Formula	System	Functional	Remark	Result
dangling bond of Si3≡C• type near the SiO₂ interface with both polar faces of 4H-SiC (model 3)	0.8 Å into the 4H-SiC from interface 2, the C face, (000-1), of 4H-SiC against SiO2, total charge +1, reaction: C-H + H in a bond of the channel → bare C + H2	DFT (r2SCAN)	one path at one site in one model; the bonds that change differ from those named; more than one step, with one saddle converged; a lower spin state wasn't relaxed; only H's modes are counted; the same calculation in HSE06 missed its lab check	ZPE correction to E_a,fwd with ordinary hydrogen (protium) -0.242 eV; zero-point energy correction to the forward activation energy, with deuterium -0.172 eV; ZPVE correction to the reverse reaction barrier with H -0.061 eV; zero-point contribution to the barrier of the back reaction with deuterium -0.043 eV; ZPE(final state) − ZPE(initial state), H isotope -0.182 eV; zero-point energy contribution to ΔE of reaction, with deuterium -0.129 eV
Si₂Ge≡Ge• centre near the SiO₂/relaxed Si₀.₇₅Ge₀.₂₅(001) interface	0.9 Å into the Si0.75Ge0.25 from interface 1, total charge 0, reaction: Ge• + NH3 → Ge-NH2 + H	DFT (r2SCAN)	one path at one site in one model; the bonds that change differ from those named; the released atom ends up bonded, not free; only H's modes are counted, with one too many at the saddle; not checked against measurements	ZPE correction to E_a,fwd with ordinary hydrogen (protium) -0.224 eV; zero-point energy correction to the forward activation energy, with deuterium -0.159 eV; ZPVE correction to the reverse reaction barrier with H -0.057 eV; zero-point contribution to the barrier of the back reaction with deuterium -0.040 eV; ZPE(final state) − ZPE(initial state), H isotope -0.167 eV; zero-point energy contribution to ΔE of reaction, with deuterium -0.118 eV
reaction dmap* → CH3N(CH3)CH2C(CH3)O* + H* on Ni/Si-terminated NiSi(111) precovered with 10.4 O per nm²	1.16 nm² cell, dmap: 1-dimethylamino-2-propoxide	rev-vdW-DF2	the layer has a lower arrangement that the search missed; the surface itself rearranges; counts from the reactant's rearranged layer; the search may have missed a lower arrangement of the layer; may include a further rebuilding of the surface	zero-point vibrational energy correction to the forward reaction barrier -0.24 eV
Si dangling bond with three Si back-bonds in the near-interface region of Si(001) covered by HfO₂	0.6 Å into the Si from interface 1, the upper (001) face of Si against HfO2, total charge -1, reaction: Si-H + H in a bond of the channel → bare Si + H2	DFT (r2SCAN)	one path at one site in one model; the products have a lower arrangement; only H's modes are counted; the same calculation in HSE06 missed its lab check	ZPE correction to E_a,fwd with ordinary hydrogen (protium) -0.118 eV; zero-point energy correction to the forward activation energy, with deuterium -0.084 eV; ZPVE correction to the reverse reaction barrier with H -0.084 eV; zero-point contribution to the barrier of the back reaction with deuterium -0.059 eV; ZPE(final state) − ZPE(initial state), H isotope -0.034 eV; zero-point energy contribution to ΔE of reaction, with deuterium -0.024 eV
regular O atom near the interface of Al2O3 on cation-terminated In0.5Ga0.5As(001)	1.2 Å into the amorphous Al2O3 from interface 1, the upper cation-terminated (001) face of In0.5Ga0.5As against Al2O3, total charge +1, reaction: H in a bond of the channel → H on the interface's O	DFT (r2SCAN)	one path at one site in one model; the bonds that change differ from those named; only H's modes are counted; not checked against measurements	ZPE correction to E_a,fwd with ordinary hydrogen (protium) -0.074 eV; zero-point energy correction to the forward activation energy, with deuterium -0.052 eV; ZPVE correction to the reverse reaction barrier with H -0.185 eV; zero-point contribution to the barrier of the back reaction with deuterium -0.131 eV; ZPE(final state) − ZPE(initial state), H isotope 0.111 eV; zero-point energy contribution to ΔE of reaction, with deuterium 0.079 eV
O-vacancy defect near the interface between GeO₂ and Ge(001)	2.1 Å into the amorphous GeO2 from interface 1, total charge +1, reaction: Ge-H-Ge → Ge-Ge + H on a nearby anion	DFT (r2SCAN)	one path at one site in one model; the products have a lower arrangement; only H's modes are counted; not checked against measurements	ZPE correction to E_a,fwd with ordinary hydrogen (protium) -0.077 eV; zero-point energy correction to the forward activation energy, with deuterium -0.055 eV; ZPVE correction to the reverse reaction barrier with H -0.173 eV; zero-point contribution to the barrier of the back reaction with deuterium -0.123 eV; ZPE(final state) − ZPE(initial state), H isotope 0.096 eV; zero-point energy contribution to ΔE of reaction, with deuterium 0.068 eV
Si₂Ge≡Ge• centre near the SiO₂/relaxed Si₀.₅Ge₀.₅(001) interface	1.4 Å into the Si0.5Ge0.5 from interface 1, total charge +1, reaction: Ge-H + H in a bond of the channel → bare Ge + H2	DFT (r2SCAN)	one path at one site in one model; only H's modes are counted; the same calculation in HSE06 missed its lab check	ZPE correction to E_a,fwd with ordinary hydrogen (protium) -0.096 eV; zero-point energy correction to the forward activation energy, with deuterium -0.068 eV; ZPVE correction to the reverse reaction barrier with H -0.058 eV; zero-point contribution to the barrier of the back reaction with deuterium -0.041 eV; ZPE(final state) − ZPE(initial state), H isotope -0.038 eV; zero-point energy contribution to ΔE of reaction, with deuterium -0.027 eV
oxygen vacancy near the a-Al₂O₃/β-Ga₂O₃(2̄01) interface	5.0 Å into the amorphous Al2O3 from interface 1, total charge +2, reaction: H in the O vacancy + H on a nearby anion → the vacancy + H2	DFT (r2SCAN)	one path at one site in one model; only H's modes are counted; not checked against measurements	ZPE correction to E_a,fwd with ordinary hydrogen (protium) -0.099 eV; zero-point energy correction to the forward activation energy, with deuterium -0.070 eV; ZPVE correction to the reverse reaction barrier with H 0.030 eV; zero-point contribution to the barrier of the back reaction with deuterium 0.021 eV; ZPE(final state) − ZPE(initial state), H isotope -0.129 eV; zero-point energy contribution to ΔE of reaction, with deuterium -0.091 eV
terminal O atom attached to only one Si near the a-SiO₂/monolayer MoS₂ heterointerface	1.6 Å into the amorphous SiO2 from interface 1, total charge 0, reaction: O-H + H′2 → O-H′ + HH′	r2SCAN+rVV10	one path at one site in one model; only H's modes are counted; the same calculation in HSE06 missed its lab check	ZPE correction to E_a,fwd with ordinary hydrogen (protium) 0.008 eV; zero-point energy correction to the forward activation energy, with deuterium 0.006 eV; ZPVE correction to the reverse reaction barrier with H 0.010 eV; zero-point contribution to the barrier of the back reaction with deuterium 0.007 eV; ZPE(final state) − ZPE(initial state), H isotope -0.001 eV; zero-point energy contribution to ΔE of reaction, with deuterium -0.001 eV
N vacancy near the interface of Al₀.₂₅Ga₀.₇₅N strained in-plane to the GaN(0001) lattice	3.5 Å into the Al0.25Ga0.75N from interface 1, the Ga face, (0001), of GaN against Al0.25Ga0.75N, total charge +1, reaction: the N vacancy + H2 → 2 H on its cations	DFT (r2SCAN)	one path at one site in one model; the H2 is bound to the site; only H's modes are counted; not checked against measurements	ZPE correction to E_a,fwd with ordinary hydrogen (protium) -0.118 eV; zero-point energy correction to the forward activation energy, with deuterium -0.084 eV; ZPVE correction to the reverse reaction barrier with H -0.052 eV; zero-point contribution to the barrier of the back reaction with deuterium -0.037 eV; ZPE(final state) − ZPE(initial state), H isotope -0.066 eV; zero-point energy contribution to ΔE of reaction, with deuterium -0.047 eV
V_O near the a-Al₂O₃/a-SiO₂ interface	0.9 Å into the amorphous SiO2 from interface 1, total charge 0, reaction: Si-Si + H2O → Si-OH + H-Si	DFT (r2SCAN)	one path at one site in one model; an end point may not be fully relaxed; more than one step, with one saddle converged; the path dips below its end; the products have a lower arrangement; only H's modes are counted; not checked against measurements	ZPE correction to E_a,fwd with ordinary hydrogen (protium) -0.157 eV; zero-point energy correction to the forward activation energy, with deuterium -0.111 eV; ZPVE correction to the reverse reaction barrier with H -0.092 eV; zero-point contribution to the barrier of the back reaction with deuterium -0.065 eV; ZPE(final state) − ZPE(initial state), H isotope -0.065 eV; zero-point energy contribution to ΔE of reaction, with deuterium -0.046 eV
unsaturated Ge bond with Ge_2Si back-bonds near the SiO₂/Si₀.₂₅Ge₀.₇₅(001) interface, Si₀.₂₅Ge₀.₇₅ being strain-free	0.5 Å into the Si0.25Ge0.75 from interface 2, total charge 0, reaction: Ge-H + H2O → Ge-OH + H2	DFT (r2SCAN)	one path at one site in one model; the products have a lower arrangement; only H's modes are counted; not checked against measurements	ZPE correction to E_a,fwd with ordinary hydrogen (protium) -0.168 eV; zero-point energy correction to the forward activation energy, with deuterium -0.119 eV; ZPVE correction to the reverse reaction barrier with H -0.092 eV; zero-point contribution to the barrier of the back reaction with deuterium -0.065 eV; ZPE(final state) − ZPE(initial state), H isotope -0.076 eV; zero-point energy contribution to ΔE of reaction, with deuterium -0.054 eV
a Si dangling bond (backed by three Si) near the interface of HfSiO4 on Si(001)	0.6 Å into the Si from interface 1, the upper (001) face of Si against HfSiO4, total charge 0, reaction: Si-H → bare Si + H on a nearby anion	DFT (r2SCAN)	one path at one site in one model; the end is hardly a minimum; only H's modes are counted; the same calculation in HSE06 missed its lab check	ZPE correction to E_a,fwd with ordinary hydrogen (protium) -0.077 eV; zero-point energy correction to the forward activation energy, with deuterium -0.054 eV; ZPVE correction to the reverse reaction barrier with H -0.119 eV; zero-point contribution to the barrier of the back reaction with deuterium -0.084 eV; ZPE(final state) − ZPE(initial state), H isotope 0.042 eV; zero-point energy contribution to ΔE of reaction, with deuterium 0.030 eV
Si dangling bond (back-bonded to two Ge and one Si) near the HfO₂/SiO₂/Si₀.₇₅Ge₀.₂₅(001) interface with Si₀.₇₅Ge₀.₂₅ strained to Si	0.6 Å into the Si0.75Ge0.25 from interface 4, the lower (001) face of Si0.75Ge0.25 against SiO2, total charge +1, reaction: Si-H → H in one of that atom's back bonds	DFT (r2SCAN)	one path at one site in one model; a carrier stays in the bands, so the reacting atoms have another charge; only H's modes are counted; the same calculation in HSE06 missed its lab check	ZPE correction to E_a,fwd with ordinary hydrogen (protium) -0.055 eV; zero-point energy correction to the forward activation energy, with deuterium -0.039 eV; ZPVE correction to the reverse reaction barrier with H -0.023 eV; zero-point contribution to the barrier of the back reaction with deuterium -0.016 eV; ZPE(final state) − ZPE(initial state), H isotope -0.033 eV; zero-point energy contribution to ΔE of reaction, with deuterium -0.023 eV
reaction Ru(C2H5)Cp(CO)2* → Ru(C2H5)(CO)2* + (Cp)* on Ru(0001) precovered with 7.5 NH per nm²	slab area 1.59 × 10⁻¹⁴ cm² per cell	rev-vdW-DF2	the layer has a lower arrangement that the search missed	zero-point vibrational energy correction to the forward reaction barrier -0.17 eV
•As(Ga2As) dangling bond near the Al₂O₃/GaAs(001) interface with As termination	1.2 Å into the GaAs from interface 1, the upper As-terminated (001) face of GaAs against Al2O3, total charge 0, reaction: As-H → bare As + H on a nearby anion	DFT (r2SCAN)	one path at one site in one model; only H's modes are counted; not checked against measurements	ZPE correction to E_a,fwd with ordinary hydrogen (protium) -0.071 eV; zero-point energy correction to the forward activation energy, with deuterium -0.050 eV; ZPVE correction to the reverse reaction barrier with H -0.189 eV; zero-point contribution to the barrier of the back reaction with deuterium -0.134 eV; ZPE(final state) − ZPE(initial state), H isotope 0.118 eV; zero-point energy contribution to ΔE of reaction, with deuterium 0.083 eV